Simulation summary

Crystal  Space group  Case  Method  Remark  Result
trigonal Al₃Ni₂  P3̄m1  randomly distributed Al vacancies, Al-site fraction 20%, overall site fraction 12.0/100  DFT (PBEsol)  the lattice partly rebuilt itself on relaxing; a cell changed shape, which a film might not allow  smallest nearest-neighbour separation between nickel atoms 2.34 Å; d_min(Ni–Al) 2.28 Å; smallest nearest-neighbour separation between aluminum atoms 2.51 Å
NiSi  Pnma  randomly placed Si atoms on Ni sites, 6.2 per 100 lattice sites, or 12% of the Ni sites  DFT (PBEsol)  a cell changed shape, which a film might not allow  smallest nearest-neighbour separation between nickel atoms 2.39 Å; d_min(Ni–Si) 2.21 Å; smallest nearest-neighbour separation between silicon atoms 2.33 Å
NiSi2  Fm-3m  randomly placed Si vacancies, 5.8 per 100 lattice sites, or 9% of the Si sites  DFT (PBEsol)  -  smallest nearest-neighbour separation between nickel atoms 3.50 Å; d_min(Ni–Si) 2.23 Å; smallest nearest-neighbour separation between silicon atoms 2.58 Å